Relaxed structures from a DFT study of these cases:
- a regular C-C bond with added NH near the interface of SiO2 on the polar faces of 4H-SiC (model 4)
- a regular C-C bond near the interface of SiO2 on the polar faces of 4H-SiC (model 4)

They can include metastable forms and reference structures, such as a clean host or a free molecule. Learned potentials proposed many of the starting structures, and made any amorphous part.

A periodic cell (C92H9NO62Si118, charge -1, net moment 1 μB), relaxed in r2SCAN:
282
Lattice="11.0972 0 0 -0.4268 11.089 0 -0.2095 -0.4619 25.8273" pbc="T T T"
C 8.884 4.115 0.649
C 10.212 9.211 0.556
C 1.645 0.389 0.712
C 9.737 1.119 0.72
C 6.711 1.913 0.688
C 0.762 3.326 0.711
C 7.175 9.959 0.691
C 4.179 10.661 0.743
C 3.767 2.571 0.83
C 5.919 4.712 0.812
C 2.945 5.529 0.778
C -0.045 6.275 0.761
C 8.044 7.028 0.793
C 5.07 7.732 0.827
C 2.181 8.556 0.766
Si 6.314 0.148 1.263
Si 0.35 1.604 1.349
Si 8.45 2.367 1.303
Si 10.593 4.565 1.347
Si 1.678 6.783 1.309
Si 9.768 7.516 1.313
Si 0.803 9.743 1.315
Si 8.919 10.455 1.265
Si 3.348 0.838 1.381
Si 2.478 3.813 1.36
Si 7.626 5.3 1.377
Si 4.643 6.003 1.367
Si 6.769 8.234 1.389
Si 5.444 3.053 1.52
Si 3.84 8.967 1.518
C 6.348 0.125 3.198
C 0.363 1.596 3.235
C 8.47 2.346 3.213
C 10.602 4.555 3.238
C 1.662 6.787 3.221
C 9.765 7.521 3.219
C 0.795 9.723 3.216
C 8.912 10.458 3.185
C 3.354 0.843 3.267
C 2.489 3.81 3.256
C 7.624 5.291 3.264
C 4.654 6.014 3.265
C 6.775 8.253 3.269
C 3.808 8.983 3.349
C 5.476 3.056 3.35
Si 9.75 1.101 3.848
Si 1.641 0.359 3.873
Si 6.779 1.83 3.891
Si 3.758 2.571 3.917
Si 0.783 3.322 3.876
Si 8.903 4.059 3.879
Si 5.923 4.795 3.916
Si 2.931 5.539 3.872
Si -0.053 6.289 3.854
Si 8.062 7.022 3.879
Si 5.084 7.74 3.921
Si 2.075 8.495 3.889
Si 10.184 9.236 3.857
Si 7.202 9.983 3.854
Si 4.227 10.724 3.901
C 9.751 1.101 5.743
C -0.058 6.281 5.743
C 10.182 9.24 5.745
C 7.2 9.983 5.748
C 1.644 0.362 5.757
C 6.779 1.835 5.773
C 3.772 2.576 5.785
C 0.785 3.318 5.757
C 8.904 4.054 5.762
C 5.923 4.796 5.784
C 2.928 5.541 5.753
C 8.056 7.018 5.761
C 5.072 7.751 5.788
C 2.07 8.499 5.766
C 4.221 10.722 5.777
Si 8.054 0.608 6.41
Si 5.069 1.351 6.419
Si 2.063 2.09 6.406
Si 10.18 2.822 6.404
Si 7.203 3.562 6.415
Si 4.206 4.307 6.401
Si 1.218 5.045 6.386
Si 9.334 5.781 6.393
Si 6.348 6.521 6.412
Si 3.354 7.264 6.403
Si 0.362 8.007 6.396
Si 8.476 8.748 6.392
Si 5.498 9.486 6.412
Si 2.505 10.225 6.403
Si 10.605 10.964 6.392
C -0.064 -0.118 8.281
C 8.05 0.61 8.303
C 5.07 1.35 8.304
C 2.067 2.096 8.288
C 10.181 2.82 8.303
C 7.204 3.563 8.306
C 4.208 4.304 8.276
C 1.219 5.043 8.266
C 9.329 5.78 8.279
C 6.336 6.52 8.285
C 3.351 7.263 8.284
C 0.361 8.008 8.284
C 8.472 8.749 8.282
C 5.495 9.486 8.303
C 2.505 10.226 8.288
Si 1.65 0.372 8.915
Si 9.75 1.095 8.949
Si 6.775 1.842 8.948
Si 3.781 2.582 8.909
Si 0.789 3.331 8.93
Si 8.913 4.059 8.941
Si 5.912 4.793 8.916
Si 2.925 5.53 8.903
Si -0.057 6.27 8.903
Si 8.039 7.015 8.897
Si 5.058 7.758 8.922
Si 2.075 8.498 8.921
Si 10.18 9.251 8.914
Si 7.202 9.979 8.945
Si 4.21 10.714 8.944
C 1.653 0.38 10.782
C 9.742 1.091 10.848
C 6.775 1.845 10.839
C 3.783 2.578 10.775
C 0.786 3.337 10.821
C 8.916 4.064 10.836
C 5.904 4.787 10.792
C 2.925 5.517 10.768
C -0.052 6.27 10.768
C 8.03 7.013 10.756
C 5.056 7.757 10.797
C 2.08 8.495 10.79
C 10.185 9.257 10.787
C 7.201 9.982 10.839
C 4.209 10.713 10.831
Si 9.756 7.511 11.334
Si 3.36 0.875 11.438
Si 0.361 1.602 11.427
Si 5.465 3.062 11.444
Si 2.516 3.787 11.441
Si 7.607 5.289 11.415
Si 4.616 6.031 11.401
Si 1.659 6.762 11.41
Si 6.766 8.253 11.433
Si 0.812 9.739 11.42
Si 6.343 0.121 11.492
Si 8.478 2.346 11.496
Si 10.621 4.584 11.507
Si 3.775 8.979 11.489
Si 8.906 10.444 11.531
C 9.738 7.503 13.135
C 3.401 1.013 13.344
C 0.343 1.609 13.283
C 2.626 3.664 13.342
C 7.566 5.275 13.294
C 4.597 6.035 13.268
C 1.686 6.698 13.254
C 6.782 8.246 13.319
C 0.845 9.788 13.271
C 6.346 0.137 13.395
C 8.458 2.361 13.415
C 5.322 3.018 13.351
C 3.794 8.989 13.373
C 10.635 4.6 13.487
C 8.903 10.418 13.531
C 3.815 2.527 13.832
Si 8.095 7.02 13.814
Si 1.661 0.408 13.883
Si 5.814 4.789 13.883
Si 2.921 5.466 13.887
Si 5.078 7.732 13.909
Si 9.764 1.1 13.997
Si 6.728 1.867 14.027
Si 0.843 3.292 13.964
Si 8.863 4.114 14.018
Si -0.025 6.486 13.975
Si 10.326 9.082 13.987
Si 4.189 10.723 13.959
Si 1.915 8.42 14.129
Si 7.133 9.944 14.063
C 0.209 7.961 15.201
N 3.959 2.409 15.254
O 8.367 6.983 15.436
O 1.499 0.499 15.541
O 5.657 4.915 15.522
O 2.832 5.397 15.528
O 5.355 7.522 15.538
O 10.022 1.191 15.639
O 0.817 3.046 15.62
O 8.612 4.36 15.649
O 4.219 10.555 15.599
H 3.137 2.044 15.713
O 6.977 1.952 15.656
H 4.244 3.273 15.69
O 6.774 9.881 15.703
Si 0.422 1.556 16.174
H 0.283 8.041 16.275
Si 8.438 5.756 16.487
Si 5.605 6.233 16.497
Si 5.43 10.193 16.6
Si 2.896 5.522 17.125
Si 6.714 1.85 17.238
O 7.027 6.024 17.309
O 9.754 5.762 17.423
O 6.152 0.382 17.546
O 1.439 6.119 17.543
O 4.305 6.286 17.48
O 5.594 2.939 17.648
O 0.533 1.482 17.767
O 4.902 9.177 17.782
O 3.203 4.133 17.924
O 8.013 1.952 18.231
Si -0.037 6.226 18.227
O -0.364 7.774 18.606
Si 4.482 3.471 18.683
Si 0.231 0.898 19.233
O 10.493 10.403 19.163
Si 4.582 9.632 19.31
O 3.916 -0.266 19.445
O 3.778 2.289 19.486
O 0.051 5.252 19.548
Si -0.022 8.97 19.632
O 5.356 4.361 19.741
O 10.117 1.799 19.84
Si 8.493 1.963 19.788
O 1.58 9.021 19.772
O 5.939 10.054 20.028
O 1.59 0.968 20.116
Si 3.209 0.977 20.182
O 2.264 6.481 20.237
O 4.035 8.386 20.206
O 7.901 3.379 20.37
Si 2.534 8.036 20.628
Si 1.091 5.468 20.747
O 7.978 0.768 20.775
Si 6.433 3.896 20.87
O 8.228 9.258 20.938
O 10.575 8.522 21.112
Si 7.063 10.355 21.101
O 1.813 4.165 21.397
O 5.807 2.596 21.6
O 8.589 6.749 21.74
O 3.649 1.078 21.754
Si 9.15 8.267 21.806
O 6.559 5.13 21.905
O 0.399 6.189 22.025
O 2.15 8.221 22.211
Si 4.57 2.159 22.519
O 6.556 10.076 22.621
Si 7.505 6.105 22.765
Si 2.442 4.375 22.896
O 3.781 3.508 22.952
Si 1.389 7.031 23.028
O 2.612 5.955 23.302
O 6.643 7.376 23.386
O 9.178 8.576 23.413
Si 6.251 8.944 23.744
O 5.201 1.54 23.888
O 8.256 5.178 23.906
O 7.65 2.552 24.049
O 4.642 9.026 23.955
O 2.972 -0.349 24.144
O 1.007 1.434 24.111
O 10.119 3.239 24.096
O 1.463 3.933 24.078
O -0.02 10.064 24.077
O 0.326 7.471 24.17
Si 10.372 8.684 24.518
Si 8.655 3.726 24.587
Si 1.476 0.004 24.685
Si 0.475 2.845 24.695
Si 6.269 2.275 24.864
Si 3.467 9.622 24.88
O 7.04 9.463 25.063
O 5.739 3.836 25.219
O 2.451 8.327 25.202
H 9.533 0.666 25.448
H 2.772 5.077 25.515
H -0.258 5.796 25.494
H 7.795 6.568 25.53
H 3.622 2.12 25.564
H 4.802 7.276 25.562

A periodic cell (C92H9NO62Si118, charge +1, net moment 1 μB), relaxed in r2SCAN:
282
Lattice="11.0972 0 0 -0.4268 11.089 0 -0.2095 -0.4619 25.8273" pbc="T T T"
C 8.882 4.116 0.645
C 10.208 9.21 0.555
C 1.641 0.388 0.709
C 9.734 1.118 0.718
C 6.71 1.913 0.687
C 0.758 3.324 0.711
C 7.172 9.958 0.685
C 4.177 10.661 0.741
C 3.765 2.57 0.829
C 5.918 4.711 0.809
C 2.943 5.529 0.778
C -0.048 6.274 0.762
C 8.042 7.027 0.79
C 5.067 7.732 0.825
C 2.179 8.556 0.763
Si 6.312 0.147 1.253
Si 0.347 1.603 1.342
Si 8.448 2.367 1.296
Si 10.59 4.564 1.34
Si 1.676 6.784 1.302
Si 9.765 7.516 1.307
Si 0.8 9.743 1.307
Si 8.916 10.454 1.256
Si 3.345 0.837 1.373
Si 2.475 3.813 1.353
Si 7.624 5.3 1.37
Si 4.641 6.002 1.36
Si 6.767 8.233 1.381
Si 5.442 3.052 1.514
Si 3.838 8.967 1.512
C 6.347 0.124 3.197
C 0.36 1.595 3.234
C 8.467 2.345 3.213
C 10.599 4.554 3.236
C 1.659 6.787 3.22
C 9.761 7.521 3.218
C 0.792 9.722 3.214
C 8.909 10.457 3.183
C 3.351 0.843 3.266
C 2.487 3.809 3.255
C 7.621 5.291 3.263
C 4.653 6.014 3.264
C 6.773 8.253 3.267
C 3.807 8.983 3.348
C 5.474 3.056 3.35
Si 9.747 1.099 3.836
Si -0.057 6.288 3.843
Si 10.181 9.236 3.846
Si 7.2 9.982 3.844
Si 1.639 0.359 3.862
Si 6.776 1.829 3.882
Si 3.756 2.57 3.907
Si 0.779 3.321 3.865
Si 8.9 4.058 3.869
Si 5.922 4.795 3.907
Si 2.929 5.539 3.86
Si 8.058 7.021 3.87
Si 5.083 7.739 3.911
Si 2.072 8.496 3.878
Si 4.226 10.723 3.892
C 9.748 1.098 5.742
C -0.063 6.282 5.74
C 10.18 9.241 5.745
C 7.198 9.98 5.749
C 1.642 0.363 5.756
C 6.775 1.833 5.778
C 3.771 2.575 5.786
C 0.781 3.317 5.755
C 8.899 4.053 5.761
C 5.921 4.795 5.787
C 2.926 5.541 5.753
C 8.051 7.016 5.764
C 5.072 7.75 5.788
C 2.068 8.501 5.764
C 4.22 10.722 5.779
Si 8.052 0.605 6.399
Si 5.065 1.35 6.413
Si 2.061 2.092 6.391
Si 10.174 2.82 6.387
Si 7.2 3.559 6.405
Si 4.205 4.305 6.388
Si 1.213 5.046 6.368
Si 9.329 5.78 6.38
Si 6.344 6.518 6.407
Si 3.353 7.266 6.385
Si 0.36 8.006 6.38
Si 8.475 8.745 6.381
Si 5.498 9.483 6.401
Si 2.504 10.227 6.388
Si 10.605 10.964 6.38
C -0.059 -0.117 8.285
C 8.05 0.604 8.305
C 5.064 1.348 8.32
C 2.064 2.104 8.286
C 10.17 2.818 8.295
C 7.198 3.558 8.31
C 4.206 4.302 8.277
C 1.212 5.046 8.258
C 9.323 5.777 8.278
C 6.331 6.515 8.3
C 3.352 7.269 8.276
C 0.36 8.008 8.281
C 8.473 8.742 8.283
C 5.497 9.482 8.308
C 2.507 10.232 8.286
Si 1.655 0.382 8.897
Si 9.751 1.093 8.933
Si 6.776 1.835 8.937
Si 3.773 2.587 8.903
Si 0.773 3.334 8.899
Si 8.906 4.057 8.927
Si 5.907 4.783 8.912
Si 2.923 5.537 8.867
Si -0.065 6.27 8.881
Si 8.038 7.009 8.892
Si 5.055 7.757 8.915
Si 2.075 8.503 8.889
Si 10.179 9.249 8.895
Si 7.207 9.972 8.931
Si 4.213 10.705 8.933
C 2.922 5.534 10.734
C 1.671 0.4 10.786
C 9.749 1.088 10.85
C 6.778 1.83 10.846
C 3.768 2.59 10.805
C 0.758 3.343 10.792
C 8.903 4.061 10.841
C 5.894 4.768 10.813
C -0.064 6.274 10.762
C 8.03 7.004 10.768
C 5.053 7.753 10.818
C 2.075 8.507 10.773
C 10.189 9.257 10.783
C 7.213 9.967 10.841
C 4.219 10.697 10.851
Si 1.65 6.768 11.348
Si 9.752 7.515 11.334
Si 3.387 0.877 11.428
Si 0.367 1.616 11.412
Si 5.466 3.034 11.44
Si 2.467 3.83 11.389
Si 7.595 5.28 11.421
Si 4.608 6.016 11.393
Si 6.773 8.24 11.43
Si 0.811 9.765 11.374
Si 6.365 0.1 11.478
Si 8.488 2.339 11.484
Si 10.6 4.591 11.486
Si 3.758 8.962 11.473
Si 8.916 10.441 11.511
C 2.297 3.971 13.227
C 1.659 6.774 13.194
C 9.735 7.526 13.156
C 0.855 9.843 13.23
C 0.371 1.631 13.28
C 7.532 5.26 13.313
C 4.582 5.997 13.272
C 6.779 8.224 13.327
C 6.383 0.083 13.392
C 3.494 0.961 13.371
C 8.506 2.346 13.416
C 5.38 2.926 13.384
C 10.57 4.644 13.503
C 3.743 8.927 13.454
C 8.93 10.409 13.549
Si 8.094 7.002 13.834
Si 1.687 0.451 13.893
Si 5.796 4.756 13.919
Si 2.878 5.567 13.891
Si -0.022 6.504 13.947
Si 5.098 7.671 13.933
Si 9.808 1.089 14.005
Si 6.839 1.792 14.028
C 4.19 2.177 13.967
Si 0.745 3.34 13.981
Si 8.83 4.116 14.035
Si 1.888 8.46 13.955
Si 10.347 9.117 13.951
Si 4.255 10.64 13.983
Si 7.165 9.902 14.077
N 3.937 2.409 15.234
C 0.368 8.033 15.174
O 8.428 6.955 15.445
O 1.571 0.558 15.547
O 2.809 5.49 15.52
O 5.373 7.465 15.549
O 10.07 1.169 15.642
O 0.808 3.074 15.626
O 5.599 4.855 15.552
O 4.266 10.594 15.623
H 3.265 1.839 15.735
O 6.959 1.902 15.655
O 8.574 4.326 15.662
O 6.787 9.828 15.705
H 4.452 3.112 15.754
Si 0.449 1.579 16.204
H 0.348 8.089 16.256
Si 8.446 5.725 16.508
Si 5.588 6.186 16.534
Si 5.473 10.163 16.639
Si 2.883 5.505 17.135
Si 6.756 1.819 17.262
O 7.025 5.99 17.302
O 9.772 5.722 17.413
O 4.289 6.274 17.503
O 6.253 0.333 17.574
O 5.55 2.844 17.595
O 1.426 6.073 17.557
O 0.566 1.485 17.784
O 3.232 4.078 17.833
O 4.89 9.154 17.781
O 8.045 1.998 18.226
Si -0.044 6.201 18.26
O -0.364 7.763 18.568
Si 4.479 3.424 18.668
O 10.497 10.386 19.131
Si 0.241 0.875 19.25
Si 4.579 9.599 19.331
O 3.936 -0.277 19.439
O 3.74 2.273 19.471
O 0.022 5.238 19.576
Si -0.024 8.952 19.617
O 5.39 4.318 19.678
O 1.579 9.003 19.75
O 10.127 1.781 19.842
Si 8.508 1.966 19.804
O 5.953 9.998 20.019
O 1.595 0.925 20.131
Si 3.213 0.952 20.196
O 2.231 6.463 20.233
O 4.019 8.353 20.203
O 7.919 3.381 20.378
Si 2.514 8.015 20.631
O 7.954 0.759 20.74
Si 1.069 5.452 20.778
Si 6.44 3.887 20.862
O 8.255 9.274 20.936
O 10.575 8.483 21.084
Si 7.067 10.341 21.098
O 1.803 4.15 21.407
O 5.804 2.585 21.571
O 8.568 6.745 21.718
O 3.664 1.065 21.754
Si 9.152 8.253 21.799
O 6.539 5.134 21.877
O 0.385 6.175 22.052
O 2.131 8.21 22.207
Si 4.581 2.154 22.516
O 6.555 10.072 22.613
Si 7.487 6.104 22.751
O 3.797 3.509 22.931
Si 2.451 4.366 22.901
Si 1.387 7.021 23.044
O 2.615 5.949 23.299
O 6.631 7.375 23.373
O 9.186 8.554 23.404
Si 6.244 8.941 23.739
O 5.212 1.539 23.881
O 8.236 5.176 23.89
O 4.637 9.032 23.948
O 7.656 2.55 24.046
O 2.966 -0.344 24.142
O 0.983 1.427 24.107
O 10.126 3.266 24.09
O 1.489 3.915 24.092
O -0.021 10.054 24.073
O 0.329 7.463 24.188
Si 10.371 8.677 24.518
Si 8.654 3.732 24.578
Si 1.468 0.001 24.679
Si 0.473 2.844 24.692
Si 6.275 2.275 24.861
Si 3.463 9.625 24.875
O 7.039 9.456 25.057
O 5.739 3.833 25.218
O 2.452 8.326 25.2
H 9.531 0.666 25.445
H 2.77 5.077 25.515
H -0.262 5.795 25.494
H 7.793 6.567 25.526
H 3.621 2.12 25.562
H 4.799 7.276 25.56

A periodic cell (C92H9NO62Si118, charge +1, net moment 1 μB), relaxed in r2SCAN:
282
Lattice="11.0972 0 0 -0.4268 11.089 0 -0.2095 -0.4619 25.8273" pbc="T T T"
C 8.881 4.119 0.647
C 10.21 9.213 0.556
C 1.643 0.392 0.71
C 9.734 1.122 0.719
C 6.71 1.917 0.69
C 0.758 3.328 0.711
C 7.174 9.962 0.683
C 4.178 10.665 0.742
C 3.765 2.574 0.829
C 5.918 4.713 0.809
C 2.943 5.533 0.778
C -0.048 6.277 0.761
C 8.042 7.031 0.791
C 5.067 7.735 0.827
C 2.181 8.559 0.763
Si 6.311 0.153 1.256
Si 0.347 1.607 1.343
Si 8.447 2.372 1.298
Si 10.589 4.568 1.341
Si 1.675 6.788 1.303
Si 9.766 7.521 1.308
Si 0.799 9.748 1.309
Si 8.917 10.459 1.258
Si 3.344 0.841 1.374
Si 2.474 3.817 1.354
Si 7.625 5.304 1.372
Si 4.64 6.007 1.363
Si 6.766 8.239 1.383
Si 5.44 3.055 1.516
Si 3.839 8.973 1.514
C 6.348 0.128 3.198
C 0.361 1.598 3.235
C 8.469 2.349 3.214
C 10.6 4.557 3.237
C 1.659 6.79 3.22
C 9.762 7.523 3.219
C 0.793 9.725 3.215
C 8.91 10.461 3.184
C 3.352 0.846 3.266
C 2.488 3.812 3.256
C 7.622 5.294 3.264
C 4.653 6.017 3.265
C 6.774 8.256 3.268
C 3.808 8.986 3.349
C 5.474 3.059 3.351
Si 9.749 1.103 3.841
Si -0.055 6.289 3.848
Si 10.182 9.237 3.849
Si 7.201 9.985 3.849
Si 1.64 0.361 3.866
Si 6.779 1.832 3.886
Si 3.757 2.572 3.91
Si 0.781 3.323 3.869
Si 8.902 4.06 3.873
Si 5.924 4.797 3.911
Si 2.93 5.54 3.864
Si 8.06 7.023 3.873
Si 5.084 7.741 3.915
Si 2.074 8.497 3.884
Si 4.227 10.726 3.895
C 9.748 1.104 5.744
C -0.062 6.284 5.744
C 10.179 9.243 5.745
C 1.642 0.365 5.757
C 6.776 1.838 5.777
C 3.771 2.578 5.786
C 0.782 3.321 5.756
C 8.902 4.057 5.764
C 5.922 4.8 5.787
C 2.926 5.543 5.753
C 8.052 7.02 5.764
C 5.071 7.754 5.789
C 2.068 8.502 5.767
C 7.197 9.985 5.75
C 4.22 10.725 5.779
Si 8.052 0.609 6.406
Si 5.067 1.352 6.415
Si 2.062 2.094 6.396
Si 10.178 2.823 6.398
Si 7.202 3.563 6.412
Si 4.207 4.308 6.392
Si 1.216 5.047 6.377
Si 9.331 5.783 6.387
Si 6.346 6.523 6.411
Si 3.355 7.265 6.394
Si 0.36 8.008 6.387
Si 8.473 8.75 6.386
Si 5.497 9.487 6.408
Si 2.504 10.228 6.394
Si 10.603 10.966 6.384
C -0.066 -0.114 8.28
C 8.047 0.611 8.307
C 5.067 1.349 8.312
C 2.065 2.104 8.284
C 10.177 2.823 8.305
C 7.202 3.564 8.311
C 4.21 4.304 8.274
C 1.216 5.047 8.265
C 9.323 5.782 8.281
C 6.331 6.524 8.296
C 3.352 7.266 8.283
C 0.357 8.011 8.283
C 8.467 8.751 8.284
C 5.493 9.489 8.31
C 2.504 10.231 8.287
Si 1.647 0.383 8.897
Si 9.746 1.098 8.943
Si 6.772 1.844 8.947
Si 3.777 2.586 8.901
Si 0.785 3.336 8.921
Si 8.91 4.063 8.939
Si 5.909 4.795 8.914
Si 2.926 5.53 8.886
Si -0.065 6.273 8.891
Si 8.036 7.018 8.898
Si 5.054 7.764 8.924
Si 2.073 8.502 8.899
Si 10.173 9.254 8.9
Si 7.2 9.982 8.943
Si 4.207 10.713 8.943
C 1.654 0.394 10.769
C 6.772 1.844 10.847
C 3.782 2.579 10.776
C 0.783 3.342 10.82
C 8.914 4.066 10.845
C 5.903 4.787 10.799
C 2.93 5.515 10.755
C -0.059 6.271 10.765
C 8.03 7.016 10.768
C 5.051 7.766 10.819
C 2.073 8.497 10.777
C 10.178 9.259 10.781
C 7.2 9.983 10.848
C 9.739 1.093 10.851
C 4.206 10.705 10.853
Si 9.753 7.516 11.339
Si 3.357 0.882 11.435
Si 0.356 1.61 11.42
Si 5.462 3.064 11.445
Si 2.512 3.792 11.431
Si 7.604 5.292 11.423
Si 4.616 6.03 11.402
Si 1.657 6.752 11.364
Si 6.767 8.256 11.442
Si 0.802 9.758 11.37
Si 6.343 0.123 11.496
Si 8.476 2.349 11.499
Si 10.617 4.587 11.503
Si 3.751 8.975 11.488
Si 8.905 10.448 11.526
C 1.692 6.701 13.206
C 9.748 7.512 13.157
C 0.844 9.806 13.215
C 0.342 1.615 13.278
C 2.606 3.687 13.333
C 7.565 5.277 13.307
C 4.596 6.03 13.273
C 6.776 8.246 13.333
C 6.343 0.123 13.402
C 3.402 1.013 13.351
C 8.463 2.359 13.421
C 5.325 3.011 13.359
C 10.64 4.613 13.507
C 3.732 8.966 13.455
C 8.913 10.414 13.552
C 3.84 2.507 13.848
Si 8.098 7.017 13.838
Si 1.657 0.423 13.877
Si 5.816 4.783 13.9
Si 2.928 5.468 13.892
Si 5.087 7.706 13.941
Si 1.902 8.427 13.945
Si 9.772 1.105 14.012
Si 6.74 1.857 14.037
Si 0.846 3.29 13.979
Si 8.86 4.112 14.037
Si 0 6.48 13.953
Si 10.348 9.103 13.958
Si 4.189 10.732 13.992
Si 7.134 9.936 14.088
N 3.924 2.436 15.25
C 0.381 8.014 15.168
O 8.428 6.979 15.448
O 1.498 0.483 15.53
O 5.634 4.897 15.534
O 2.812 5.453 15.524
O 10.033 1.197 15.646
O 0.841 3.032 15.625
O 5.364 7.499 15.556
O 4.219 10.589 15.627
O 6.954 1.941 15.66
H 3.179 1.973 15.746
H 4.337 3.219 15.734
O 8.6 4.351 15.659
O 6.759 9.867 15.714
Si 0.432 1.548 16.197
H 0.382 8.07 16.25
Si 8.452 5.745 16.508
Si 5.599 6.21 16.526
Si 5.432 10.196 16.636
Si 2.887 5.51 17.139
Si 6.726 1.851 17.258
O 7.033 6.015 17.305
O 9.777 5.743 17.415
O 1.433 6.102 17.548
O 4.296 6.277 17.491
O 6.186 0.377 17.569
O 5.568 2.915 17.627
O 0.555 1.466 17.778
O 4.88 9.174 17.786
O 3.207 4.106 17.89
O 8.026 1.986 18.227
Si -0.035 6.216 18.256
O -0.361 7.774 18.581
Si 4.474 3.451 18.689
O 10.49 10.393 19.155
Si 0.232 0.884 19.251
Si 4.577 9.615 19.333
O 3.924 -0.272 19.459
O 3.757 2.277 19.482
O 0.038 5.245 19.569
Si -0.023 8.961 19.63
O 5.361 4.346 19.723
O 10.118 1.795 19.837
Si 8.496 1.972 19.796
O 1.58 9.012 19.763
O 5.953 10.017 20.019
O 1.588 0.948 20.132
Si 3.206 0.965 20.199
O 2.244 6.474 20.238
O 4.027 8.366 20.212
O 7.903 3.385 20.376
Si 2.522 8.026 20.635
O 7.96 0.768 20.754
Si 1.081 5.458 20.771
Si 6.431 3.894 20.875
O 8.249 9.275 20.94
O 10.576 8.491 21.1
Si 7.066 10.351 21.098
O 1.816 4.158 21.408
O 5.802 2.592 21.594
O 8.573 6.749 21.729
O 3.649 1.076 21.765
Si 9.15 8.26 21.802
O 6.544 5.133 21.902
O 0.392 6.176 22.049
O 2.137 8.217 22.215
Si 4.571 2.158 22.525
O 6.554 10.076 22.615
Si 7.493 6.107 22.761
Si 2.449 4.375 22.906
O 3.788 3.507 22.961
Si 1.389 7.025 23.04
O 2.618 5.956 23.308
O 6.638 7.378 23.389
O 9.181 8.563 23.41
Si 6.249 8.945 23.738
O 5.203 1.536 23.892
O 8.246 5.181 23.903
O 7.652 2.552 24.05
O 4.641 9.029 23.956
O 2.969 -0.345 24.144
O 1.001 1.437 24.11
O 10.12 3.251 24.095
O 1.472 3.935 24.091
O -0.025 10.064 24.077
O 0.33 7.47 24.186
Si 10.371 8.682 24.514
Si 8.653 3.732 24.579
Si 1.471 0.006 24.677
Si 0.474 2.849 24.689
Si 6.27 2.276 24.86
Si 3.466 9.627 24.874
O 7.039 9.47 25.06
O 5.74 3.838 25.221
O 2.452 8.329 25.206
H 9.531 0.67 25.446
H 2.771 5.081 25.515
H -0.261 5.799 25.494
H 7.794 6.569 25.528
H 3.622 2.124 25.563
H 4.799 7.279 25.561
